Computed values

| compound | case | method | remark | result |
|---|---|---|---|---|
| amorphous Si3N4 with 4.3 NH2 and 4.3 NH per 100 Å² of surface | reaction [C4H7O2]* + HfCl4 → Cl* + [C4H7O2]HfCl3 at a full inhibitor layer of butanoic acid (bound by nPrCOOH + NH2* → C4H7O2* + NH3; 4.3 per nm²), less one molecule per cell,, A = 1.16 nm² per cell | r2SCAN+rVV10 | not checked against measurements; its edge-sharing tetrahedra may be unusually reactive; one patch of a glass that a learned potential made; the slab has a lower form | reaction energy from the separated reactants to the adsorbed products -0.81 eV; ΔE, separated reactants → separated products 0.34 eV |
| Si0.5Ge0.5(100)-(2×1), with one H on each dimer atom | reaction Ge-H* + SiHCl3 → Ge-SiHCl2* + HCl, 1.22 nm² cell | r2SCAN+rVV10 | this method missed its lab check on barriers; one random arrangement of the alloy; other bonds change too | surface reaction barrier starting from the adsorbed state 1.75 eV; ΔETS (vs. separated reactants) 1.44 eV |
| Si dangling bond with back-bonds to two Si and one O near the interface between SiO2 and Si0.75Ge0.25(001) pseudomorphic to Si | 0.7 Å into the Si0.75Ge0.25 from interface 2, total charge 0, reaction: Si-H → bare Si + H in a nearby bond | HISS + transition-state theory with a kT/h prefactor | one path at one site in one model; the same calculation in HSE06 missed its lab check | log10(kf/s⁻¹) with zero-point energy correction at 125 °C -27.2; log10(kf/s⁻¹) with zero-point energy correction at 400 °C -10.6; log10 of the backward rate constant in s⁻¹, including ZPE correction, at 125 °C 2.9; log10 of the backward rate constant in s⁻¹, including ZPE correction, at 400 °C 7.2 |
| reaction Ir(Me-amd)* + O* → Ir* + CH3NC(CH3)(O)NCH3* on Ir(111) | Me-amd: N,N'-dimethylacetamidinate | harmonic transition-state theory on rev-vdW-DF2 | this method missed its lab check on barriers; the saddle is only one stage's, and another may be higher; DFT didn't follow the whole path | log10(kf/s⁻¹) at 200 °C, per site at unit coverages -5.8; log10(kf/s⁻¹) at 300 °C, per site at unit coverages -3.0; log10(kf/s⁻¹) at 400 °C, per site at unit coverages -1.0; log₁₀(k_−1/s⁻¹), reverse step, per site with θ = 1 for each reacting adsorbate, T = 300 °C 9.0 |